Simulation summary

DFT (r2SCAN) predicts that La3Hf4N3 (space group R-3m, #166) has a crystal density of 9.79 g/cm^3, a formation energy with respect to competing phases of 137 meV atom⁻¹, an E_coh per atom of 6.21 eV per atom and an electronic density of states at the Fermi level N(E_F) of 0.61 per eV per atom.
DFT (r2SCAN) predicts that BaY2TiO6 (space group C2/m) has a cell volume per atom of 15.6 Å^3/atom.
DFT (r2SCAN) gives CuSc3O5 (space group C2/m, #12) a calculated band gap of 2.26 eV.
r²SCAN+rVV10 gives GeSbBr8 (space group C2, #5) (nonmagnetic calculation) a calculated lowest direct bandgap of 0.26 eV.